{"compound": "dried non-crystalline SiO2 with strained, surface-exposed Si and free OH at an areal density of 1.4 nm⁻²", "system": "C atom (in C9H24N3Zr; bonded to 3 H and N; C-N 1.44 Å; one of 2 alike) of reacted Zr(NEtMe)4 (split into C9H24N3Zr (on O and Si) and C3H8N (on Si)), adsorbed at an areal density of 0.69/nm²", "method": "r²SCAN ΔSCF on r²SCAN+rVV10 geometries", "remark": "its lab check passed, but had no case like this; one small patch, and a learned potential made the glass; the surface is metastable, as it has a lower form; other products may be lower", "BE(C 1s) relative to E_vac of the surface prior to adsorption (single-line experimental calibration) [eV]": 290.88}
{"compound": "CZr", "space_group": "Fm-3m", "system": "vacancy-assisted Ru migration, occupying the C lattice site, associated with a missing C atom", "method": "DFT (r2SCAN)", "remark": "not checked against measurements", "binding energy of the solute–vacancy pair (positive values mean binding) [eV]": 0.61}
{"compound": "Pt2Si", "space_group": "I4/mmm", "system": "tensile loading in the [110] direction, uniaxial stress state", "method": "DFT (r2SCAN)", "remark": "past the peak, where the crystal may have given way", "energy relative to the unstrained structure at 2.5% tensile strain [meV per atom]": 8.9}
{"compound": "low-density a-InGaZnO4 (ρ = 4.75 g/cm³)", "system": "O atom (bonded to 3 In and 1 Zn; 3.38 Å from the defect) at an O vacancy holding one H (charge -1; as H on metal; the missing O was bonded to 1 In, 1 Ga and 1 Zn; nearest metals In at 1.7 Å, Zn at 1.8 Å, Ga at 2.3 Å, In at 3.7 Å and In at 4.2 Å)", "method": "HSE06 on r²SCAN geometries", "remark": "such values missed their lab check; a learned potential made the glass; metals trap two of the electrons, and in HSE06 such forms are almost never as stable as charge +1", "¹⁷O quadrupolar coupling constant C_Q [MHz]": 2.52}
{"compound": "CH2C(CH)OH/Ru(10-15)", "method": "rev-vdW-DF2", "Bader net charge Q_ads [e]": -0.57, "ΔWF on adsorption, 1.35 nm² per adsorbate [eV]": -0.25, "highest harmonic wavenumber of the adsorbate [cm^-1]": 3063}
{"compound": "transition state in the aqueous cleavage of the Ge-Si bond of GeH2(SiH3)-SiH3 (a cluster model of SiGe) by acid hydrolysis with H3O⁺", "system": "3 further explicit waters, etchant at 1 mol/L, direct path with no adduct; at this point: Ge-O forms, Ge-Si breaks and 2 H transfers", "method": "B3LYP-D4/C-PCM", "Ge–Si distance to the leaving group [Å]": 2.784, "abs(ν_imag) [cm^-1]": 1434, "length of the forming Ge–O bond [Å]": 2.260, "angle between the incoming and leaving groups at the reaction center [degrees]": 166}
{"compound": "amorphous Si3N4 film surface with NH2 and NH site densities of 4.3 and 4.3 nm⁻², respectively", "system": "reaction Mo(C6H6)2 → Mo(C6H6)* + C6H6 at a full inhibitor layer of acetic acid (bound by AcOH + NH2* → C2H3O2* + NH3; 4.3 per nm²), less one molecule per cell,, simulation cell cross-section 1.16 nm²", "method": "optB88-vdW//r²SCAN+rVV10", "remark": "not checked against measurements; a structure isn't fully relaxed; its edge-sharing tetrahedra may be unusually reactive; one patch of a glass that a learned potential made; the slab has a lower form", "E(adsorbed products) − E(separated reactants) [eV]": 0.29, "overall energy change of reaction from isolated reactants to isolated products [eV]": 0.88}
{"compound": "gaseous Cd(NEt2)2", "method": "PBE0-D3(BJ)", "R(Cd-N), central atom-ligand [Å]": 2.005, "IAO atomic charge at the Cd center [e]": 1.28, "q(Cd) of the central atom from Bader analysis [e]": 1.01}
{"compound": "TeZn", "system": "Ni replacing Zn", "method": "r²SCAN+rVV10 with HSE06 band edges", "remark": "a charge may not be stable; this method missed its lab check", "lowest stable charge state [e]": -2}
{"compound": "AlAs", "system": "Ta interstitial defect", "method": "r²SCAN with HSE06 band edges", "remark": "a lower state may be missing; such peaks were too low in GaN", "PL band maximum ħω_max for radiative capture of a VBM hole in charge state +1 [eV]": 0.90}
{"compound": "clean Si0.5Ge0.5(001)-2×1", "system": "band of the Si-H stretch of SiH bonded to two Ge and Si (one mode per cell) at the reacting site after the step GeH4(g) → GeH3* + H* (at the two atoms of one dimer (bare Si and bare Si)), 2.5 nm² cell", "method": "DFT (PBEsol)", "remark": "the product may have lower forms", "d_avg of the bonds involved in the stretching mode [Å]": 1.508}
{"compound": "2H-S2W", "space_group": "P63/mmc", "system": "Zn replacing W", "method": "hybrid DFT (HSE06)", "maximum stable charge state [e]": 0.00}